Relaxed structures from a DFT study of Pb on Zn's site in ZnSe (F-43m)

They can include metastable forms and reference structures, such as a clean host or a free molecule. Learned potentials proposed many of the starting structures, and made any amorphous part.

A periodic cell (PbSe128Zn127, charge +2), relaxed in HSE06:
256
Lattice="-11.4021 11.4021 11.4021 11.4021 -11.4021 11.4021 11.4021 11.4021 -11.4021" pbc="T T T"
Se 9.877 9.876 -9.876
Zn 11.477 8.461 -8.461
Zn 8.461 11.477 -8.461
Se 9.963 7.111 -7.111
Se 7.111 9.963 -7.111
Zn 5.706 5.706 -5.706
Zn 11.409 5.683 -5.683
Zn 8.551 8.551 -5.676
Zn 5.683 11.409 -5.683
Se 4.278 4.278 -4.278
Se 9.974 4.271 -4.271
Se 15.673 4.277 -4.277
Se 7.124 7.124 -4.271
Se 12.824 7.123 -4.27
Se 4.271 9.974 -4.271
Se 9.975 9.975 -4.265
Se 7.123 12.824 -4.27
Se 4.277 15.673 -4.277
Zn 5.731 2.87 -2.87
Zn 17.078 2.851 -2.851
Zn 2.87 5.73 -2.871
Zn 2.851 17.078 -2.851
Zn 11.403 2.848 -2.848
Zn 8.557 5.704 -2.848
Zn 14.25 5.697 -2.844
Zn 11.405 8.548 -2.838
Zn 5.704 8.557 -2.848
Zn 2.848 11.403 -2.848
Zn 8.548 11.405 -2.838
Zn 5.697 14.25 -2.844
Se 4.3 1.428 -1.428
Se 9.978 1.425 -1.425
Se 15.668 1.426 -1.426
Se 1.428 4.299 -1.428
Se 7.131 4.278 -1.422
Se 12.825 4.275 -1.425
Se 4.278 7.131 -1.422
Se 9.977 7.126 -1.423
Se 1.425 9.978 -1.425
Se 7.126 9.977 -1.423
Se 4.275 12.825 -1.425
Se 1.426 15.668 -1.426
Zn 2.94 2.939 -0.074
Pb 0 0 0
Zn 5.741 0 0
Zn 11.402 0 0
Zn 17.062 0 0
Zn 8.563 2.853 -0.003
Zn 14.24 2.853 0.003
Zn 0 5.741 0
Zn 5.718 5.718 -0.007
Zn 11.402 5.701 0
Zn 2.853 8.563 -0.003
Zn 8.553 8.553 -0.001
Zn 0 11.402 0
Zn 5.701 11.402 0
Zn 2.853 14.24 0.003
Zn 0 17.062 0
Se 4.299 -1.428 1.428
Se 9.978 -1.425 1.425
Se 15.668 -1.427 1.427
Se 7.136 1.426 1.427
Se 12.825 1.425 1.425
Se 18.504 1.427 1.428
Se -1.428 4.299 1.428
Se 4.29 4.29 1.439
Se 9.979 4.275 1.425
Se 15.672 4.278 1.423
Se 1.426 7.135 1.427
Se 7.13 7.13 1.429
Se 12.827 7.126 1.423
Se -1.425 9.978 1.425
Se 4.275 9.979 1.425
Se 9.977 9.977 1.424
Se 1.425 12.825 1.425
Se 7.126 12.827 1.423
Se -1.427 15.668 1.427
Se 4.278 15.672 1.423
Se 1.427 18.504 1.428
Se 1.525 1.525 1.526
Zn 11.403 -2.849 2.849
Zn 11.4 2.848 2.849
Zn 8.553 5.697 2.845
Zn 14.246 5.704 2.849
Zn 11.399 8.548 2.839
Zn 5.697 8.553 2.844
Zn -2.849 11.403 2.849
Zn 2.848 11.4 2.849
Zn 8.548 11.399 2.839
Zn 5.704 14.246 2.849
Zn 5.731 -2.871 2.871
Zn 17.078 -2.852 2.851
Zn 2.94 -0.075 2.941
Zn 8.563 -0.003 2.854
Zn 14.24 0.003 2.854
Zn -0.076 2.94 2.941
Zn 5.725 2.851 2.851
Zn 17.073 2.87 2.871
Zn -2.871 5.731 2.871
Zn 2.851 5.725 2.851
Zn -0.003 8.563 2.854
Zn 0.003 14.24 2.854
Zn -2.852 17.078 2.851
Zn 2.87 17.073 2.871
Se 4.278 -4.279 4.279
Se 9.974 -4.272 4.272
Se 15.673 -4.278 4.278
Se 1.427 -1.428 4.3
Se 7.131 -1.423 4.279
Se 12.825 -1.425 4.276
Se -1.428 1.427 4.3
Se 4.29 1.438 4.291
Se 9.979 1.425 4.276
Se 15.672 1.422 4.279
Se -4.279 4.278 4.279
Se 1.438 4.29 4.291
Se 7.13 4.277 4.278
Se 12.83 4.271 4.272
Se -1.423 7.131 4.279
Se 4.277 7.13 4.278
Se 9.979 7.123 4.271
Se -4.272 9.973 4.272
Se 1.425 9.979 4.276
Se 7.123 9.979 4.271
Se -1.425 12.825 4.276
Se 4.271 12.83 4.272
Se -4.278 15.674 4.278
Se 1.422 15.672 4.279
Zn 5.706 -5.706 5.706
Zn 11.409 -5.684 5.684
Zn 2.87 -2.871 5.731
Zn 8.558 -2.849 5.705
Zn 14.25 -2.844 5.698
Zn 0 0 5.742
Zn 5.718 -0.008 5.719
Zn 11.402 0 5.701
Zn 8.553 2.844 5.698
Zn 14.246 2.848 5.705
Zn -2.871 2.87 5.731
Zn 2.851 2.851 5.726
Zn -5.706 5.706 5.706
Zn -0.008 5.718 5.719
Zn 5.696 5.696 5.696
Zn 11.395 5.683 5.684
Zn 8.531 8.531 5.672
Zn -2.849 8.558 5.705
Zn 2.844 8.553 5.698
Zn -5.684 11.409 5.684
Zn 0 11.402 5.701
Zn 5.683 11.395 5.684
Zn 2.848 14.246 5.705
Zn -2.844 14.25 5.698
Se 9.963 -7.112 7.112
Se 7.124 -4.272 7.125
Se 12.824 -4.271 7.124
Se 4.278 -1.423 7.132
Se 9.977 -1.423 7.127
Se 1.426 1.426 7.137
Se 7.13 1.428 7.131
Se 12.827 1.423 7.127
Se -1.423 4.278 7.132
Se 4.277 4.277 7.131
Se 9.979 4.27 7.124
Se -4.272 7.124 7.125
Se 1.428 7.13 7.131
Se 7.123 7.123 7.124
Se 12.84 7.111 7.112
Se -7.112 9.963 7.112
Se -1.423 9.977 7.127
Se 4.27 9.979 7.124
Se 9.974 9.974 7.103
Se -4.271 12.824 7.124
Se 1.423 12.827 7.127
Se 7.111 12.84 7.112
Zn 11.477 -8.462 8.462
Zn 11.405 -2.839 8.549
Zn 11.399 2.838 8.549
Zn 8.531 5.671 8.532
Zn 5.671 8.531 8.532
Zn 11.327 8.461 8.462
Zn 8.461 11.327 8.462
Zn -2.839 11.405 8.549
Zn 2.838 11.399 8.549
Zn -8.462 11.476 8.462
Zn 8.551 -5.677 8.551
Zn 5.704 -2.849 8.558
Zn 2.853 -0.004 8.564
Zn 8.553 -0.002 8.554
Zn 5.697 2.844 8.554
Zn -0.004 2.853 8.564
Zn -2.849 5.704 8.558
Zn 2.844 5.697 8.554
Zn -5.677 8.551 8.551
Zn -0.002 8.553 8.554
Se 9.876 -9.877 9.877
Se -9.877 9.876 9.877
Se 7.111 -7.112 9.964
Se 4.271 -4.272 9.974
Se 9.975 -4.266 9.976
Se 1.425 -1.425 9.979
Se 7.126 -1.423 9.977
Se -1.425 1.425 9.979
Se 4.275 1.425 9.98
Se 9.977 1.423 9.978
Se -4.272 4.271 9.974
Se 1.425 4.275 9.98
Se 7.123 4.27 9.98
Se -7.112 7.111 9.964
Se -1.423 7.126 9.977
Se 4.27 7.123 9.98
Se 9.974 7.102 9.974
Se -4.266 9.975 9.976
Se 1.423 9.977 9.978
Se 7.102 9.974 9.975
Zn 8.462 8.462 11.328
Zn 5.683 -5.684 11.41
Zn 2.848 -2.849 11.404
Zn 8.548 -2.839 11.406
Zn 0 -0.001 11.402
Zn 5.701 0 11.402
Zn -2.849 2.848 11.404
Zn 2.848 2.848 11.401
Zn 8.548 2.838 11.399
Zn -5.684 5.683 11.41
Zn 0 5.701 11.402
Zn 5.683 5.683 11.396
Zn -2.839 8.548 11.405
Zn 2.838 8.548 11.399
Zn 8.461 -8.462 11.477
Zn -8.462 8.461 11.478
Se 7.123 -4.271 12.825
Se 4.275 -1.425 12.825
Se 1.425 1.425 12.826
Se 7.126 1.423 12.828
Se -1.425 4.275 12.825
Se 4.271 4.271 12.831
Se -4.271 7.123 12.825
Se 1.423 7.126 12.828
Se 7.112 7.112 12.841
Zn 2.853 0.003 14.241
Zn 5.704 2.848 14.247
Zn 0.003 2.853 14.241
Zn 2.848 5.704 14.247
Zn 5.697 -2.844 14.251
Zn -2.844 5.697 14.251
Se 4.277 -4.278 15.674
Se 1.426 -1.427 15.669
Se -1.427 1.426 15.669
Se 4.278 1.422 15.673
Se -4.278 4.277 15.674
Se 1.422 4.278 15.673
Zn 2.851 -2.852 17.079
Zn 0 0 17.063
Zn -2.852 2.851 17.079
Zn 2.87 2.87 17.073
Se 1.428 1.428 18.505

A periodic cell (PbSe128Zn127, charge +1, net moment 1 μB), relaxed in HSE06:
256
Lattice="-11.4021 11.4021 11.4021 11.4021 -11.4021 11.4021 11.4021 11.4021 -11.4021" pbc="T T T"
Se 9.808 9.808 -9.808
Zn 11.435 8.47 -8.47
Zn 8.47 11.436 -8.47
Se 9.962 7.09 -7.09
Se 7.089 9.962 -7.09
Zn 5.701 5.701 -5.701
Zn 11.407 5.675 -5.675
Zn 8.546 8.546 -5.681
Zn 5.675 11.408 -5.675
Se 4.275 4.275 -4.275
Se 9.974 4.263 -4.263
Se 15.669 4.281 -4.281
Se 7.12 7.121 -4.267
Se 12.825 7.125 -4.272
Se 4.263 9.974 -4.263
Se 9.975 9.975 -4.273
Se 7.124 12.825 -4.272
Se 4.281 15.669 -4.281
Zn 5.717 2.86 -2.86
Zn 17.083 2.856 -2.856
Zn 2.86 5.717 -2.86
Zn 2.855 17.083 -2.856
Zn 11.404 2.843 -2.843
Zn 8.555 5.701 -2.847
Zn 14.249 5.701 -2.846
Zn 5.7 8.555 -2.847
Zn 11.403 8.55 -2.846
Zn 2.842 11.404 -2.843
Zn 8.55 11.403 -2.846
Zn 5.701 14.249 -2.846
Se 4.286 1.427 -1.427
Se 9.975 1.422 -1.422
Se 15.675 1.426 -1.426
Se 1.427 4.286 -1.427
Se 7.129 4.277 -1.423
Se 12.826 4.275 -1.424
Se 4.277 7.129 -1.423
Se 9.978 7.127 -1.424
Se 1.422 9.976 -1.422
Se 7.127 9.978 -1.424
Se 4.275 12.827 -1.424
Se 1.426 15.675 -1.426
Pb -0.001 -0.001 0
Zn 5.72 0 0
Zn 11.402 0 0
Zn 17.084 0 0
Zn 2.931 2.931 -0.033
Zn 8.556 2.851 -0.001
Zn 14.248 2.851 0.001
Zn 0 5.72 0
Zn 5.726 5.726 -0.005
Zn 11.402 5.701 0
Zn 2.851 8.556 -0.001
Zn 8.559 8.559 -0.002
Zn -0.001 11.402 0
Zn 5.701 11.402 0
Zn 2.851 14.248 0.001
Zn 0 17.084 0
Se 4.286 -1.428 1.428
Se 9.975 -1.423 1.423
Se 15.675 -1.427 1.427
Se 7.129 1.426 1.427
Se 12.828 1.422 1.423
Se 18.517 1.427 1.428
Se -1.428 4.286 1.428
Se 4.311 4.312 1.44
Se 9.977 4.275 1.424
Se 15.674 4.277 1.424
Se 1.426 7.129 1.427
Se 7.138 7.139 1.428
Se 12.826 7.127 1.425
Se -1.423 9.976 1.423
Se 4.275 9.977 1.424
Se 9.979 9.979 1.427
Se 1.422 12.828 1.423
Se 7.127 12.826 1.425
Se -1.427 15.675 1.427
Se 4.277 15.674 1.424
Se 1.427 18.517 1.428
Se 1.593 1.593 1.594
Zn 11.404 -2.843 2.843
Zn 11.399 2.843 2.843
Zn 8.554 5.701 2.847
Zn 14.248 5.701 2.848
Zn 5.701 8.555 2.847
Zn 11.401 8.55 2.846
Zn -2.843 11.404 2.843
Zn 2.842 11.399 2.843
Zn 8.55 11.401 2.846
Zn 5.7 14.248 2.848
Zn 5.717 -2.861 2.861
Zn 17.083 -2.856 2.856
Zn 2.931 -0.034 2.932
Zn 8.556 -0.001 2.852
Zn 14.248 0.001 2.852
Zn -0.034 2.931 2.932
Zn 5.721 2.856 2.856
Zn 17.087 2.86 2.861
Zn -2.861 5.717 2.861
Zn 2.856 5.721 2.856
Zn -0.001 8.556 2.852
Zn 0 14.248 2.852
Zn -2.857 17.083 2.856
Zn 2.86 17.087 2.861
Se 4.275 -4.276 4.276
Se 9.974 -4.263 4.263
Se 15.669 -4.281 4.281
Se 1.427 -1.428 4.287
Se 7.129 -1.424 4.278
Se 12.826 -1.424 4.275
Se -1.428 1.427 4.287
Se 4.312 1.439 4.312
Se 9.977 1.424 4.275
Se 15.674 1.423 4.278
Se -4.276 4.275 4.276
Se 1.439 4.312 4.312
Se 7.134 4.281 4.281
Se 12.829 4.263 4.263
Se -1.424 7.129 4.278
Se 4.281 7.135 4.281
Se 9.978 7.125 4.273
Se -4.264 9.974 4.263
Se 1.423 9.977 4.275
Se 7.124 9.978 4.273
Se -1.424 12.827 4.275
Se 4.263 12.829 4.263
Se -4.282 15.669 4.281
Se 1.423 15.674 4.278
Zn 5.701 -5.702 5.702
Zn 11.407 -5.676 5.676
Zn 2.86 -2.861 5.717
Zn 8.555 -2.848 5.701
Zn 14.249 -2.847 5.702
Zn -0.001 0 5.72
Zn 5.726 -0.006 5.727
Zn 11.402 0 5.701
Zn 8.554 2.846 5.702
Zn 14.248 2.847 5.701
Zn -2.861 2.86 5.717
Zn 2.856 2.856 5.721
Zn -5.702 5.701 5.702
Zn -0.006 5.726 5.727
Zn 5.7 5.701 5.701
Zn 11.396 5.675 5.676
Zn 8.541 8.541 5.685
Zn -2.848 8.555 5.701
Zn 2.846 8.555 5.702
Zn -5.676 11.408 5.676
Zn 0 11.402 5.701
Zn 5.675 11.396 5.676
Zn -2.847 14.249 5.702
Zn 2.847 14.248 5.701
Se 9.962 -7.09 7.09
Se 7.12 -4.267 7.121
Se 12.825 -4.273 7.125
Se 4.277 -1.424 7.13
Se 9.978 -1.425 7.127
Se 1.426 1.426 7.129
Se 7.138 1.427 7.139
Se 12.826 1.424 7.127
Se -1.424 4.277 7.13
Se 4.281 4.281 7.135
Se 9.978 4.272 7.125
Se -4.268 7.121 7.121
Se 1.427 7.139 7.139
Se 7.126 7.127 7.127
Se 12.841 7.09 7.09
Se -7.09 9.962 7.09
Se -1.425 9.978 7.127
Se 4.272 9.978 7.125
Se 9.974 9.974 7.116
Se -4.273 12.825 7.125
Se 1.424 12.826 7.127
Se 7.09 12.841 7.09
Zn 11.435 -8.47 8.47
Zn 8.546 -5.681 8.546
Zn 8.541 5.685 8.542
Zn -5.681 8.546 8.546
Zn 5.685 8.541 8.542
Zn 11.368 8.47 8.471
Zn -8.471 11.436 8.471
Zn 8.47 11.368 8.471
Zn 5.7 -2.848 8.556
Zn 11.403 -2.846 8.551
Zn 2.851 -0.001 8.556
Zn 8.559 -0.003 8.56
Zn 5.701 2.846 8.555
Zn 11.401 2.846 8.551
Zn -0.001 2.851 8.556
Zn -2.848 5.701 8.556
Zn 2.846 5.701 8.555
Zn -0.003 8.559 8.559
Zn -2.846 11.403 8.551
Zn 2.845 11.401 8.551
Se 9.807 -9.808 9.808
Se -9.808 9.808 9.809
Se 7.089 -7.09 9.963
Se 4.263 -4.263 9.975
Se 9.975 -4.273 9.976
Se 1.422 -1.423 9.976
Se 7.126 -1.425 9.978
Se -1.423 1.422 9.976
Se 4.275 1.424 9.978
Se 9.979 1.426 9.98
Se -4.264 4.263 9.975
Se 1.423 4.275 9.978
Se 7.124 4.272 9.979
Se -7.09 7.09 9.963
Se -1.425 7.127 9.978
Se 4.272 7.125 9.979
Se 9.974 7.115 9.975
Se -4.274 9.975 9.976
Se 1.426 9.98 9.98
Se 7.115 9.974 9.975
Zn 8.47 -8.47 11.436
Zn 5.675 -5.676 11.408
Zn 2.842 -2.843 11.405
Zn 8.55 -2.846 11.403
Zn -0.001 0 11.402
Zn 5.701 0 11.402
Zn -2.843 2.843 11.405
Zn 2.842 2.843 11.4
Zn 8.55 2.846 11.401
Zn -5.676 5.675 11.408
Zn 0 5.701 11.402
Zn 5.675 5.675 11.397
Zn -8.471 8.47 11.436
Zn 8.47 8.47 11.369
Zn -2.846 8.55 11.403
Zn 2.845 8.55 11.401
Se 7.124 -4.273 12.826
Se 4.275 -1.424 12.827
Se 1.422 1.422 12.829
Se 7.127 1.424 12.826
Se -1.424 4.275 12.827
Se 4.263 4.263 12.83
Se -4.273 7.125 12.826
Se 1.424 7.127 12.826
Se 7.09 7.09 12.842
Zn 5.701 -2.847 14.25
Zn 2.851 0.001 14.248
Zn 5.7 2.847 14.249
Zn 0 2.851 14.248
Zn -2.847 5.701 14.25
Zn 2.847 5.701 14.249
Se 4.281 -4.281 15.67
Se 1.426 -1.427 15.675
Se -1.427 1.426 15.675
Se 4.277 1.423 15.675
Se -4.282 4.281 15.67
Se 1.423 4.277 15.675
Zn 2.856 -2.856 17.083
Zn 0 0 17.084
Zn -2.857 2.856 17.083
Zn 2.86 2.86 17.087
Se 1.427 1.427 18.518

A periodic cell (PbSe128Zn127), relaxed in HSE06:
256
Lattice="-11.4021 11.4021 11.4021 11.4021 -11.4021 11.4021 11.4021 11.4021 -11.4021" pbc="T T T"
Se 9.752 9.753 -9.753
Zn 11.401 8.475 -8.476
Zn 8.475 11.401 -8.475
Se 9.962 7.069 -7.069
Se 7.068 9.963 -7.069
Zn 5.697 5.697 -5.698
Zn 11.406 5.667 -5.667
Zn 8.542 8.542 -5.688
Zn 5.666 11.407 -5.667
Se 4.273 4.273 -4.273
Se 9.975 4.254 -4.255
Se 15.666 4.284 -4.284
Se 7.118 7.118 -4.264
Se 12.826 7.126 -4.274
Se 4.254 9.975 -4.254
Se 9.975 9.976 -4.28
Se 7.125 12.827 -4.274
Se 4.284 15.666 -4.284
Zn 5.705 2.852 -2.852
Zn 17.09 2.86 -2.86
Zn 2.852 5.705 -2.852
Zn 11.401 8.552 -2.853
Zn 8.552 11.401 -2.853
Zn 2.86 17.09 -2.86
Zn 11.405 2.837 -2.837
Zn 8.554 5.698 -2.847
Zn 14.248 5.704 -2.849
Zn 5.698 8.554 -2.847
Zn 2.837 11.406 -2.837
Zn 5.704 14.248 -2.849
Se 4.276 1.428 -1.428
Se 9.973 1.42 -1.42
Se 15.681 1.427 -1.427
Se 1.428 4.276 -1.428
Se 7.129 4.277 -1.425
Se 12.828 4.274 -1.423
Se 4.276 7.129 -1.425
Se 9.979 7.128 -1.427
Se 1.419 9.973 -1.42
Se 7.128 9.98 -1.427
Se 4.274 12.828 -1.423
Se 1.426 15.682 -1.427
Pb 0.002 0.001 -0.001
Zn 5.7 0 0
Zn 11.402 0 0
Zn 17.103 0 0
Zn 2.927 2.927 0.001
Zn 8.549 2.85 0.001
Zn 14.255 2.85 -0.001
Zn 0 5.701 0
Zn 5.736 5.736 -0.005
Zn 11.402 5.701 0
Zn 2.85 8.549 0.001
Zn 8.565 8.565 -0.004
Zn 0 11.402 0
Zn 5.701 11.402 0
Zn 2.85 14.255 -0.001
Zn 0 17.104 0
Se 4.276 -1.428 1.428
Se 9.972 -1.419 1.419
Se 15.681 -1.426 1.426
Se 7.123 1.427 1.426
Se 12.831 1.42 1.419
Se 18.527 1.428 1.428
Se -1.428 4.277 1.428
Se 4.334 4.334 1.439
Se 9.976 4.274 1.422
Se 15.675 4.277 1.424
Se 1.426 7.123 1.426
Se 7.148 7.148 1.427
Se 12.824 7.128 1.426
Se -1.42 9.973 1.419
Se 4.274 9.976 1.422
Se 9.982 9.983 1.429
Se 1.419 12.832 1.419
Se 7.128 12.825 1.426
Se -1.427 15.682 1.426
Se 4.276 15.676 1.424
Se 1.428 18.528 1.428
Se 1.652 1.652 1.653
Zn 11.405 -2.837 2.837
Zn 8.549 0.001 2.85
Zn 14.255 -0.001 2.85
Zn 11.398 2.837 2.836
Zn 8.556 5.704 2.848
Zn 14.25 5.698 2.846
Zn 0.001 8.549 2.85
Zn 5.704 8.556 2.848
Zn -2.837 11.406 2.837
Zn 2.837 11.399 2.837
Zn -0.001 14.255 2.85
Zn 5.698 14.25 2.846
Zn 5.705 -2.852 2.852
Zn 17.09 -2.86 2.86
Zn 2.928 0.001 2.928
Zn 0.001 2.928 2.928
Zn 5.714 2.86 2.86
Zn 17.098 2.852 2.852
Zn -2.852 5.706 2.852
Zn 2.86 5.715 2.86
Zn 11.403 8.552 2.853
Zn 8.552 11.403 2.853
Zn -2.86 17.09 2.86
Zn 2.852 17.099 2.852
Se 4.273 -4.273 4.273
Se 9.975 -4.254 4.254
Se 15.666 -4.284 4.284
Se 1.428 -1.428 4.276
Se 7.129 -1.425 4.276
Se 12.828 -1.423 4.274
Se -1.428 1.428 4.276
Se 4.334 1.44 4.334
Se 9.976 1.423 4.274
Se 15.675 1.425 4.276
Se -4.273 4.273 4.273
Se 1.44 4.335 4.334
Se 7.138 4.284 4.284
Se 12.829 4.254 4.254
Se -1.425 7.129 4.276
Se 4.284 7.139 4.284
Se 9.977 7.126 4.273
Se -4.254 9.975 4.254
Se 1.422 9.976 4.274
Se 7.125 9.978 4.273
Se -1.423 12.828 4.274
Se 4.254 12.829 4.254
Se -4.284 15.666 4.284
Se 1.424 15.676 4.276
Zn 5.697 -5.697 5.697
Zn 11.406 -5.666 5.666
Zn 2.852 -2.852 5.705
Zn 8.554 -2.846 5.698
Zn 14.248 -2.848 5.704
Zn 0 0 5.7
Zn 5.736 -0.004 5.736
Zn 11.402 0 5.701
Zn 8.556 2.848 5.704
Zn 14.25 2.846 5.698
Zn -2.852 2.852 5.705
Zn 2.86 2.86 5.714
Zn -5.698 5.697 5.697
Zn -0.005 5.736 5.736
Zn 5.705 5.705 5.705
Zn 11.397 5.666 5.665
Zn -2.847 8.554 5.698
Zn 2.848 8.556 5.704
Zn 8.55 8.55 5.696
Zn -5.666 11.407 5.666
Zn 0 11.402 5.701
Zn 5.666 11.398 5.666
Zn -2.848 14.249 5.704
Zn 2.846 14.25 5.698
Se 9.962 -7.068 7.068
Se 7.118 -4.264 7.118
Se 12.827 -4.273 7.125
Se 4.276 -1.424 7.128
Se 9.979 -1.426 7.128
Se 1.426 1.427 7.122
Se 7.148 1.427 7.148
Se 12.825 1.426 7.128
Se -1.425 4.277 7.128
Se 4.284 4.284 7.138
Se 9.977 4.273 7.125
Se -4.264 7.118 7.118
Se 1.427 7.148 7.148
Se 7.129 7.129 7.129
Se 12.842 7.068 7.067
Se -7.068 9.962 7.068
Se -1.427 9.98 7.128
Se 4.273 9.978 7.125
Se 9.974 9.974 7.125
Se -4.274 12.827 7.125
Se 1.426 12.825 7.128
Se 7.068 12.842 7.068
Zn 11.4 -8.475 8.475
Zn 8.542 -5.688 8.542
Zn 2.85 0.001 8.549
Zn 0.001 2.85 8.549
Zn 8.55 5.697 8.55
Zn -5.688 8.542 8.542
Zn 11.403 8.474 8.474
Zn 5.696 8.55 8.55
Zn -8.475 11.401 8.475
Zn 8.474 11.403 8.474
Zn 11.401 -2.853 8.552
Zn 5.698 -2.846 8.554
Zn 8.565 -0.003 8.565
Zn 5.704 2.848 8.556
Zn 11.403 2.853 8.552
Zn -2.847 5.698 8.554
Zn 2.848 5.704 8.556
Zn -0.004 8.565 8.565
Zn -2.853 11.401 8.552
Zn 2.853 11.403 8.552
Se -9.75 9.749 9.75
Se 9.75 -9.751 9.751
Se 7.068 -7.068 9.962
Se 4.254 -4.254 9.975
Se 9.975 -4.279 9.975
Se 1.419 -1.419 9.972
Se 7.128 -1.426 9.979
Se -1.42 1.42 9.972
Se 4.274 1.423 9.976
Se 9.983 1.43 9.982
Se -4.254 4.254 9.975
Se 1.422 4.274 9.976
Se 7.125 4.273 9.977
Se -7.068 7.068 9.962
Se -1.427 7.128 9.979
Se 4.273 7.126 9.977
Se 9.974 7.126 9.974
Se -4.28 9.976 9.975
Se 1.429 9.983 9.982
Se 7.125 9.974 9.974
Zn 8.474 -8.474 11.401
Zn 5.666 -5.666 11.406
Zn 8.552 -2.853 11.401
Zn 2.837 -2.837 11.405
Zn 0 0 11.402
Zn 5.701 0 11.402
Zn -2.837 2.837 11.405
Zn 2.837 2.837 11.398
Zn 8.552 2.853 11.403
Zn -5.666 5.666 11.406
Zn 0 5.701 11.402
Zn 5.666 5.666 11.398
Zn -8.475 8.474 11.401
Zn 8.475 8.475 11.403
Zn -2.853 8.552 11.401
Zn 2.853 8.552 11.403
Se 7.125 -4.273 12.826
Se 4.274 -1.422 12.828
Se 1.419 1.42 12.831
Se 7.128 1.426 12.824
Se -1.423 4.274 12.828
Se 4.254 4.254 12.829
Se -4.274 7.125 12.826
Se 1.426 7.128 12.824
Se 7.068 7.069 12.842
Zn 5.704 -2.848 14.248
Zn 5.698 2.847 14.25
Zn -2.848 5.704 14.248
Zn 2.846 5.698 14.25
Zn 2.85 -0.001 14.255
Zn -0.001 2.85 14.255
Se 4.284 -4.284 15.665
Se 1.426 -1.426 15.681
Se -1.427 1.426 15.681
Se 4.276 1.425 15.675
Se -4.284 4.284 15.666
Se 1.424 4.277 15.675
Zn 2.86 -2.86 17.089
Zn 0 0 17.103
Zn -2.86 2.86 17.089
Zn 2.852 2.852 17.099
Se 1.428 1.428 18.528
